Relaxed structures from a DFT study of Ni on In's site at the P core of the 30° Shockley partial in InP (F-43m)

They can include metastable forms and reference structures, such as a clean host or a free molecule. Learned potentials proposed many of the starting structures, and made any amorphous part.

The defect in the dipole's cell (In287NiP288, charge -1, net moment 2 μB), relaxed in r2SCAN:
576
Lattice="22.3452 -20.4671 0.9988 21.172 20.4671 -0.9253 0 0 16.707" pbc="T T T"
P 13.008 9.772 -0.408
In 27.551 7.221 -0.257
P 27.518 9.778 -0.257
In 15.434 10.62 -0.278
In 29.912 10.653 -0.342
P 17.892 6.378 -0.23
P 25.145 6.373 -0.197
In 20.308 7.221 -0.195
P 20.287 9.778 -0.208
In 22.7 10.627 -0.204
P 15.47 13.184 -0.25
P 22.706 13.184 -0.163
In 17.893 14.038 -0.172
In 25.113 14.039 -0.199
In 25.217 3.817 -0.137
P 17.97 16.597 -0.077
P 25.142 16.593 -0.114
In 20.395 17.468 -0.055
In 22.931 0.412 0.021
In 27.998 -2.983 0.233
In 13.526 -2.93 0.264
P 30.534 -7.238 0.392
P 32.979 -3.746 0.368
In 11.178 -6.535 0.476
In 32.953 -6.328 0.483
P 11.23 -4.024 0.479
P 8.743 -7.274 0.62
In 6.361 -2.997 0.738
In 35.42 -2.93 0.849
P 6.426 -0.439 0.86
In 4.091 0.466 0.987
P 42.97 -0.44 1.101
In 40.575 0.425 1.168
P 4.42 3.002 1.247
P 35.623 -0.396 1.28
In 6.879 3.824 1.302
P 6.931 6.383 1.422
In 35.929 3.888 1.518
P 9.992 -0.622 1.619
P 35.971 6.44 1.558
In 9.381 7.172 1.603
P 11.898 2.918 1.731
P 33.524 3.127 1.688
In 31.148 7.292 1.702
P 31.133 9.838 1.729
In 11.8 10.661 1.661
In 14.302 3.817 1.837
P 14.247 6.378 1.762
P 28.765 6.387 1.826
In 16.668 7.222 1.848
P 16.658 9.783 1.823
In 26.315 10.628 1.838
P 19.177 2.973 1.949
In 28.827 3.825 1.886
P 21.524 6.373 1.901
In 23.935 7.22 1.891
P 23.906 9.778 1.882
In 19.076 10.63 1.879
P 19.097 13.19 1.919
P 26.311 13.184 1.876
In 21.512 14.045 1.935
P 31.266 -0.456 1.977
P 26.428 2.967 1.955
In 21.589 3.816 1.966
P 21.575 16.603 2.029
In 23.989 17.471 2
P 16.893 -0.424 2.142
P 24.172 -0.443 2.106
In 12.28 0.398 2.075
In 19.302 0.421 2.111
In 26.573 0.412 2.069
P 19.534 -17.481 2.299
In 21.943 -16.619 2.251
P 22.01 -14.061 2.337
In 24.428 -13.213 2.342
In 21.994 -6.391 2.338
P 21.926 -3.837 2.26
In 17.083 -2.972 2.29
In 24.339 -2.994 2.268
In 33.511 0.659 2.332
In 17.201 -13.186 2.398
P 24.448 -10.653 2.373
P 17.201 -10.632 2.425
In 19.611 -9.79 2.375
In 26.872 -9.812 2.417
P 26.859 -7.251 2.385
P 19.582 -7.235 2.356
In 14.741 -6.371 2.434
P 14.683 -3.813 2.377
P 29.235 -3.844 2.355
In 31.655 -2.955 2.392
In 29.283 -6.403 2.46
In 9.972 -3.08 2.463
P 31.736 -10.709 2.558
In 12.375 -9.804 2.564
P 12.353 -7.254 2.602
P 34.167 -7.227 2.599
In 7.539 -6.427 2.717
In 36.601 -6.404 2.826
P 7.569 -3.879 2.778
In 7.856 0.427 2.798
P 36.663 -3.843 2.919
In 39.11 -3.01 3.017
P 2.993 -0.437 3.096
P 39.375 -0.459 3.238
In 0.603 0.434 3.16
In 36.984 0.375 3.35
P 8.145 2.929 3.384
P 37.102 2.961 3.571
P 10.591 6.302 3.733
In 34.775 7.276 3.663
In 10.607 3.715 3.753
In 32.381 3.987 3.804
P 32.346 6.516 3.794
In 13.007 7.206 3.832
P 13.01 9.783 3.772
In 29.928 10.663 3.831
In 27.557 7.236 3.915
P 27.527 9.793 3.918
In 15.434 10.633 3.901
P 15.46 13.198 3.928
P 15.528 2.97 3.969
P 30.037 2.966 3.962
In 17.95 3.814 4.026
In 25.215 3.819 4.035
P 17.89 6.373 3.95
P 25.152 6.377 3.977
In 20.308 7.22 3.985
P 20.29 9.779 3.969
In 22.704 10.633 3.974
P 22.72 13.193 4.013
In 17.885 14.041 4.01
In 25.131 14.054 3.978
In 30.123 0.385 4.105
P 22.813 2.968 4.061
P 17.95 16.599 4.113
P 25.2 16.615 4.062
In 20.372 17.465 4.126
P 27.732 -0.456 4.195
P 20.559 -0.435 4.189
In 15.654 0.422 4.225
In 22.957 0.415 4.179
P 23.139 -17.474 4.337
In 25.563 -16.615 4.341
In 20.71 -2.986 4.34
In 18.321 -16.625 4.396
P 25.637 -14.057 4.435
In 20.8 -13.207 4.43
P 23.208 -7.243 4.435
In 18.371 -6.387 4.445
P 18.308 -3.835 4.37
P 25.564 -3.849 4.377
In 27.985 -2.999 4.418
P 13.219 -0.426 4.35
P 18.39 -14.06 4.474
In 28.066 -13.216 4.501
P 28.097 -10.652 4.518
P 20.814 -10.647 4.463
In 15.998 -9.783 4.522
In 23.23 -9.801 4.458
P 15.965 -7.23 4.507
In 25.629 -6.405 4.462
P 32.994 -3.734 4.542
In 13.478 -2.97 4.468
P 13.601 -10.648 4.619
In 30.53 -9.811 4.626
P 30.539 -7.234 4.566
In 11.116 -6.344 4.668
In 32.958 -6.319 4.658
P 11.058 -3.756 4.683
P 8.736 -7.253 4.796
In 6.446 -2.994 4.907
In 35.461 -2.972 5.019
P 6.754 -0.435 4.996
In 4.311 0.426 5.137
In 33.597 0.653 5.13
P 42.893 -0.442 5.29
In 40.502 0.429 5.37
P 4.454 2.982 5.415
P 35.844 -0.472 5.483
In 6.897 3.812 5.468
P 6.941 6.376 5.588
In 35.955 3.899 5.677
P 35.978 6.449 5.74
In 9.375 7.197 5.792
In 11.801 10.669 5.84
P 11.846 2.887 5.941
P 33.568 3.105 5.862
P 14.233 6.358 5.947
In 31.14 7.299 5.9
P 31.129 9.842 5.912
In 14.278 3.79 6.035
In 28.814 3.829 6.028
P 28.758 6.389 5.999
In 16.659 7.213 6.026
P 16.653 9.776 5.997
In 26.314 10.622 6.015
P 19.191 2.975 6.127
P 26.418 2.967 6.129
In 21.601 3.819 6.143
P 21.529 6.375 6.078
In 23.94 7.219 6.066
P 23.906 9.776 6.059
In 19.074 10.625 6.055
P 19.099 13.185 6.091
P 26.304 13.176 6.059
In 21.514 14.044 6.107
P 31.472 -0.385 6.179
P 21.581 16.603 6.194
In 23.992 17.479 6.159
P 16.964 -0.434 6.276
P 24.139 -0.447 6.294
In 19.357 0.423 6.264
In 26.532 0.411 6.267
In 21.93 -16.616 6.43
P 21.919 -3.836 6.444
In 24.333 -2.996 6.449
P 19.518 -17.478 6.475
P 22.006 -14.057 6.513
In 24.423 -13.202 6.521
P 24.451 -10.643 6.548
P 19.576 -7.232 6.54
In 21.989 -6.391 6.519
P 14.705 -3.849 6.533
P 29.263 -3.823 6.529
In 17.097 -2.985 6.451
In 17.207 -13.178 6.574
P 17.198 -10.622 6.611
In 19.61 -9.787 6.556
In 26.876 -9.803 6.598
P 26.87 -7.241 6.562
In 14.757 -6.401 6.604
In 29.297 -6.389 6.636
In 31.685 -2.911 6.568
In 12.12 0.402 6.569
P 31.735 -10.693 6.739
In 12.375 -9.817 6.701
P 12.359 -7.27 6.696
P 34.165 -7.222 6.777
In 7.533 -6.446 6.906
In 9.937 -3.094 6.918
In 36.599 -6.404 7.017
P 7.535 -3.9 6.999
P 36.652 -3.846 7.127
In 39.091 -2.994 7.207
P 3.017 -0.426 7.191
In 7.697 0.444 7.236
In 0.621 0.436 7.279
P 39.318 -0.441 7.461
In 36.924 0.453 7.604
P 8.102 2.964 7.587
P 9.948 -0.626 7.753
P 37.103 3.01 7.76
In 34.763 7.288 7.841
P 10.582 6.313 7.915
P 13.01 9.785 7.949
In 10.577 3.731 7.972
In 32.367 3.905 7.953
P 32.354 6.46 7.961
In 13.002 7.209 8.016
In 29.911 10.646 8.013
P 15.556 2.973 8.145
P 30.001 2.999 8.127
P 17.896 6.386 8.126
In 27.551 7.218 8.097
P 20.288 9.781 8.147
P 27.516 9.775 8.097
In 15.437 10.627 8.079
P 15.471 13.19 8.105
In 30.177 0.451 8.208
P 22.812 2.966 8.243
In 17.966 3.832 8.199
In 25.218 3.816 8.217
P 25.145 6.372 8.157
In 20.314 7.224 8.162
In 22.701 10.628 8.151
P 22.704 13.185 8.192
In 17.895 14.041 8.182
In 25.111 14.037 8.157
P 25.138 16.592 8.241
P 27.783 -0.438 8.339
P 17.971 16.6 8.277
In 20.395 17.47 8.299
P 20.528 -0.431 8.393
In 15.857 0.437 8.389
In 22.934 0.411 8.374
P 23.146 -17.474 8.503
In 25.572 -16.617 8.504
P 25.576 -3.84 8.549
In 20.696 -2.982 8.522
P 13.518 -0.472 8.52
In 18.333 -16.615 8.581
P 25.639 -14.059 8.602
In 20.803 -13.203 8.61
P 20.82 -10.644 8.639
In 23.234 -9.798 8.635
P 23.215 -7.24 8.61
In 18.358 -6.382 8.628
In 25.635 -6.397 8.637
P 18.289 -3.827 8.559
In 27.998 -2.984 8.585
P 18.394 -14.053 8.652
In 28.072 -13.229 8.675
P 28.098 -10.662 8.694
In 15.982 -9.778 8.708
P 15.947 -7.22 8.708
P 30.535 -7.239 8.748
P 32.979 -3.745 8.722
In 13.554 -3.024 8.653
P 13.574 -10.622 8.8
In 30.528 -9.816 8.813
In 11.181 -6.559 8.839
In 32.954 -6.327 8.839
P 11.231 -4.047 8.85
P 8.741 -7.281 8.975
In 6.357 -3.003 9.096
In 35.42 -2.929 9.203
P 6.408 -0.442 9.233
In 4.075 0.467 9.352
P 42.97 -0.439 9.456
In 40.575 0.425 9.522
P 35.624 -0.396 9.633
P 4.42 3.002 9.604
In 6.881 3.822 9.676
P 6.931 6.381 9.782
In 35.929 3.888 9.871
P 35.971 6.441 9.911
P 9.999 -0.632 9.997
P 33.524 3.127 10.042
In 9.379 7.172 9.995
In 11.799 10.66 10.023
P 11.896 2.903 10.098
P 14.245 6.375 10.121
In 31.148 7.292 10.057
P 31.133 9.838 10.086
In 14.299 3.812 10.207
In 28.828 3.826 10.24
P 28.765 6.387 10.18
In 16.666 7.221 10.206
In 23.937 7.222 10.246
P 16.656 9.782 10.178
P 23.907 9.779 10.237
In 19.075 10.63 10.234
In 26.315 10.628 10.193
P 26.311 13.183 10.23
P 31.265 -0.456 10.33
P 19.182 2.976 10.309
P 26.429 2.968 10.309
In 21.593 3.819 10.322
P 21.525 6.375 10.257
P 19.097 13.189 10.274
In 21.512 14.044 10.29
In 26.575 0.412 10.422
P 21.574 16.603 10.384
In 23.987 17.47 10.357
P 16.932 -0.419 10.549
P 24.174 -0.443 10.46
In 19.332 0.425 10.489
In 21.942 -16.619 10.605
P 21.927 -3.836 10.614
In 24.341 -2.994 10.621
In 12.279 0.394 10.579
P 19.534 -17.481 10.651
P 22.009 -14.06 10.689
In 24.427 -13.212 10.697
P 24.448 -10.652 10.725
In 19.611 -9.79 10.729
P 26.859 -7.251 10.738
P 19.582 -7.235 10.71
In 21.994 -6.391 10.691
P 29.235 -3.843 10.709
In 17.092 -2.969 10.653
In 31.655 -2.954 10.746
In 33.511 0.66 10.684
In 17.201 -13.186 10.751
P 17.201 -10.632 10.78
In 26.871 -9.811 10.773
In 14.745 -6.369 10.813
In 29.283 -6.402 10.814
P 14.693 -3.811 10.789
In 9.974 -3.093 10.839
P 31.736 -10.709 10.924
In 12.377 -9.807 10.922
P 12.357 -7.258 10.967
P 34.167 -7.227 10.955
In 7.54 -6.43 11.073
P 7.568 -3.882 11.132
In 36.601 -6.405 11.182
In 7.845 0.428 11.167
P 36.663 -3.843 11.273
In 39.11 -3.01 11.372
P 2.987 -0.438 11.46
In 0.598 0.434 11.518
P 39.375 -0.459 11.591
In 36.984 0.374 11.703
P 8.167 2.923 11.74
P 37.102 2.96 11.924
In 34.776 7.274 12.018
P 10.598 6.248 12.102
P 32.347 6.516 12.148
P 13.008 9.768 12.129
In 10.662 3.635 12.203
In 32.382 3.987 12.158
In 12.998 7.187 12.2
In 29.93 10.67 12.186
P 15.523 2.966 12.328
P 30.038 2.967 12.316
P 17.887 6.369 12.305
P 25.155 6.38 12.331
In 20.304 7.218 12.341
In 27.559 7.24 12.27
P 20.289 9.778 12.323
P 27.53 9.796 12.272
In 15.43 10.625 12.258
In 22.703 10.632 12.329
P 15.458 13.192 12.283
In 25.132 14.053 12.334
P 22.816 2.97 12.416
In 17.941 3.81 12.383
In 25.218 3.822 12.39
P 22.721 13.192 12.367
In 17.883 14.037 12.365
P 25.202 16.614 12.416
P 27.733 -0.454 12.549
In 22.971 0.417 12.54
In 30.123 0.386 12.458
P 17.949 16.596 12.467
In 20.371 17.463 12.481
P 20.579 -0.436 12.559
In 15.601 0.415 12.597
P 23.137 -17.474 12.691
In 18.321 -16.626 12.749
In 25.561 -16.616 12.697
P 18.315 -3.836 12.731
P 25.564 -3.848 12.73
In 20.715 -2.987 12.697
P 18.39 -14.062 12.826
P 25.635 -14.057 12.789
In 20.8 -13.208 12.784
P 20.814 -10.647 12.816
In 23.229 -9.801 12.811
P 23.208 -7.243 12.788
In 18.375 -6.387 12.801
In 25.629 -6.404 12.815
In 27.985 -2.998 12.771
In 28.064 -13.218 12.862
P 28.096 -10.653 12.873
In 16.001 -9.786 12.88
P 15.972 -7.235 12.874
P 30.537 -7.232 12.922
P 32.993 -3.734 12.895
In 13.464 -2.878 12.855
P 13.149 -0.328 12.897
P 13.603 -10.65 12.976
In 30.528 -9.809 12.987
In 11.12 -6.329 13.029
In 32.957 -6.319 13.013
P 11.067 -3.745 13.049
P 8.742 -7.245 13.152
In 6.448 -2.994 13.266
In 35.461 -2.972 13.374
P 6.757 -0.439 13.359
In 4.316 0.426 13.496
In 33.597 0.652 13.484
P 42.889 -0.443 13.646
In 40.499 0.428 13.725
P 35.844 -0.472 13.836
P 4.455 2.982 13.767
In 6.904 3.799 13.819
P 6.943 6.367 13.941
In 35.955 3.897 14.03
P 35.979 6.447 14.094
In 9.384 7.179 14.145
P 33.568 3.104 14.215
In 11.799 10.662 14.193
P 11.858 2.589 14.324
P 14.214 6.298 14.299
In 31.141 7.302 14.254
P 31.131 9.845 14.266
In 14.196 3.705 14.389
In 28.816 3.831 14.382
P 21.53 6.376 14.431
P 28.76 6.391 14.353
In 16.634 7.183 14.379
In 23.941 7.223 14.419
P 16.644 9.754 14.35
P 23.911 9.78 14.412
In 19.064 10.614 14.408
In 26.319 10.632 14.369
P 19.096 13.176 14.445
P 26.317 13.188 14.412
P 31.472 -0.384 14.533
P 19.19 2.975 14.48
P 26.42 2.969 14.483
In 21.599 3.819 14.496
In 21.511 14.04 14.46
P 21.58 16.6 14.547
In 23.993 17.477 14.512
P 16.958 -0.432 14.625
In 19.346 0.423 14.618
In 26.537 0.413 14.624
P 24.146 -0.446 14.654
P 19.517 -17.479 14.829
In 21.929 -16.616 14.784
P 21.923 -3.838 14.801
In 17.088 -2.978 14.803
In 24.336 -2.996 14.804
P 22.004 -14.057 14.867
In 17.209 -13.183 14.928
In 24.42 -13.202 14.874
P 24.449 -10.643 14.902
In 19.612 -9.788 14.91
P 19.58 -7.234 14.895
P 26.869 -7.24 14.915
In 21.992 -6.393 14.873
P 14.697 -3.835 14.887
P 29.262 -3.821 14.882
In 31.684 -2.91 14.922
Ni 11.998 0.269 14.861
P 17.203 -10.629 14.965
In 26.874 -9.802 14.951
In 14.753 -6.383 14.958
In 29.295 -6.385 14.99
P 31.736 -10.706 15.091
In 12.377 -9.812 15.056
P 12.361 -7.266 15.051
P 34.164 -7.227 15.13
In 7.547 -6.418 15.26
In 9.958 -2.993 15.267
In 36.598 -6.408 15.371
P 7.565 -3.87 15.355
P 36.65 -3.848 15.481
P 3.015 -0.428 15.543
In 39.09 -2.995 15.561
In 0.621 0.435 15.633
In 7.769 0.423 15.582
P 39.316 -0.442 15.815
P 8.105 2.955 15.936
In 36.924 0.453 15.958
P 10.095 -0.509 16.07
P 37.103 3.009 16.115
In 34.763 7.288 16.194
In 10.613 3.653 16.253
In 32.367 3.905 16.306
P 10.59 6.262 16.251
P 32.355 6.459 16.314
In 12.995 7.192 16.355
P 15.547 2.965 16.489
P 30.001 3 16.481
In 17.95 3.822 16.547
P 13.363 -0.397 16.624
In 30.179 0.451 16.563
P 22.811 2.966 16.596
P 20.527 -0.432 16.742
P 27.785 -0.438 16.695
In 15.742 0.414 16.692
P 23.146 -17.475 16.856
In 18.334 -16.616 16.936
In 25.572 -16.618 16.854
P 18.288 -3.827 16.908
P 25.578 -3.84 16.905
In 20.694 -2.984 16.874
P 18.395 -14.055 17.007
P 25.638 -14.059 16.954
In 20.803 -13.204 16.964
In 28.072 -13.231 17.021
P 28.097 -10.663 17.045
P 20.82 -10.645 16.993
In 23.235 -9.798 16.99
P 15.951 -7.226 17.05
P 23.216 -7.241 16.965
In 18.36 -6.381 16.98
In 25.636 -6.397 16.991
In 15.984 -9.781 17.057
P 13.575 -10.623 17.153
In 30.527 -9.816 17.158
